First-principles data

GdI2Cl (C2/m) by r2SCAN+rVV10 -> formation energy -1.92 eV per atom
PuCu2Si2 (I4/mmm) by DFT-r2SCAN -> formation energy -0.53 eV per atom
RbNiPaTe3 (P21/m) by r2SCAN+rVV10 -> formation energy -0.90 eV per atom
CoIrCl<sub>6</sub> (P1, No. 1) by r2SCAN+U+rVV10 -> formation energy -0.77 eV per atom
Ba<sub>10</sub>N<sub>5</sub>Cl<sub>4</sub>F (R-3m, No. 166) by r2SCAN+rVV10 -> formation energy -1.74 eV per atom
BaGeTe2 (C2/c) by r2SCAN+rVV10 -> formation energy -0.98 eV per atom
YGe<sub>2</sub> (Cm, No. 8) by DFT-r2SCAN -> formation energy -0.61 eV per atom
Mo<sub>2</sub>Rh<sub>3</sub>Ir<sub>3</sub> (Pm, No. 6) by DFT-r2SCAN -> formation energy -0.32 eV per atom
Cu<sub>6</sub>Au<sub>5</sub>Sb (Immm, No. 71) by DFT-r2SCAN -> formation energy 0.00 eV per atom
Rb<sub>4</sub>La<sub>3</sub>PuO<sub>8</sub> (R-3m, No. 166) by DFT-r2SCAN -> formation energy -2.79 eV per atom
Ir2CuSi (Fm-3m) by DFT-r2SCAN -> formation energy -0.36 eV per atom
LaCo<sub>2</sub>In<sub>9</sub> (P6/mmm, No. 191) by DFT-r2SCAN -> formation energy -0.12 eV per atom
Y<sub>2</sub>In<sub>3</sub>Sn (Pmm2, No. 25) by DFT-r2SCAN -> formation energy -0.49 eV per atom
Mg<sub>5</sub>Ni<sub>6</sub>Al (Immm, No. 71) by DFT-r2SCAN -> formation energy -0.20 eV per atom
FeRhPdPt (I-4m2, No. 119) by DFT-r2SCAN -> formation energy -0.16 eV per atom
K3Cu8Se6 (C2/m) by DFT-r2SCAN -> formation energy -0.56 eV per atom
CuAgZn<sub>2</sub> (P4/mmm, No. 123) by DFT-r2SCAN -> formation energy -0.03 eV per atom
Ti<sub>2</sub>VIr (P4/mmm, No. 123) by DFT-r2SCAN -> formation energy -0.59 eV per atom
C<sub>5</sub>H<sub>4</sub>ClNO<sub>2</sub> (P2<sub>1</sub>/c, No. 14) by r2SCAN+rVV10 -> formation energy -0.15 eV per atom
Ba<sub>3</sub>Al<sub>10</sub>TiO<sub>20</sub> (C2/m, No. 12) by DFT-r2SCAN -> formation energy -3.33 eV per atom
CaCr(PO<sub>4</sub>)<sub>2</sub> (P-3, No. 147) by r2SCAN+U -> formation energy -2.58 eV per atom
MnSn<sub>4</sub> (I4/mmm, No. 139) by DFT-r2SCAN -> formation energy 0.05 eV per atom
Sc2Rh3Pt3 (Pmmm) by DFT-r2SCAN -> formation energy -0.91 eV per atom
SrAg<sub>4</sub>Au<sub>2</sub> (Cmmm, No. 65) by DFT-r2SCAN -> formation energy -0.30 eV per atom
Ta2Mo4Ga3C3 (C2/c) by DFT-r2SCAN -> formation energy -0.28 eV per atom
Cr2Ni5Rh (Immm) by DFT-r2SCAN -> formation energy 0.03 eV per atom
Rb2PdI2Br2 (#25) by r2SCAN+rVV10 -> formation energy -1.20 eV per atom
La<sub>2</sub>Pd<sub>2</sub>AsP (P-6m2, No. 187) by DFT-r2SCAN -> formation energy -1.41 eV per atom
LiAc<sub>4</sub>PtO<sub>8</sub> (Cmmm, No. 65) by DFT-r2SCAN -> formation energy -2.97 eV per atom
TiNF (Pmmn) by r2SCAN+rVV10 -> formation energy -2.52 eV per atom
Ti<sub>2</sub>NbMn<sub>3</sub> (P4/mmm, No. 123) by DFT-r2SCAN -> formation energy -0.08 eV per atom
Na<sub>2</sub>CeUS<sub>4</sub> (P2/m, No. 10) by DFT-r2SCAN -> formation energy -1.93 eV per atom